Simulation summary

## Fe7InCN (space group F-43m)
HISS results
remark: doubtful: the cells may be in different spin or electronic states, so their differences needn't come from the stated change
magnetization M: 1.8 μB per atom

## tetragonal Li₃RhO₄ (space group I4/mmm, no. 139)
PBEsol+SOC results
magnetization M: 0.2 μB per atom